Rb4NaGeO3(NH)(NH2) in P-1, gap: HSE06, wavelength: 589, thickness: 500 by r²SCAN with independent particles and HSE06's gap, at long wavelengths → long-wave refractive index by independent particles 1.65, long-wave birefringence by independent particles 0.030
ordered ZnTe0.5Se0.5 in P-4m2, gap: G0W0, wavelength: 480, thickness: 500 by r²SCAN with independent particles and G0W0's gap, at long wavelengths → long-wave refractive index by independent particles 2.55, long-wave birefringence by independent particles 0.003
Cs4Sb2IBrCl10 in P4/mmm, gap: HSE06, wavelength: 1064, thickness: 500 by r²SCAN with independent particles and HSE06's gap, at long wavelengths → long-wave refractive index by independent particles 2.08, long-wave birefringence by independent particles 0.240
Tl2Ge2S5 in C2/c, gap: HSE06, wavelength: 589, thickness: 500 by r²SCAN with independent particles and HSE06's gap, at long wavelengths → long-wave refractive index by independent particles 2.40, long-wave birefringence by independent particles 0.003
CaLa2Te4 in I-42d, gap: HSE06, wavelength: 589, thickness: 500 by r²SCAN with independent particles and HSE06's gap, at long wavelengths → long-wave refractive index by independent particles 3.03, long-wave birefringence by independent particles 0.031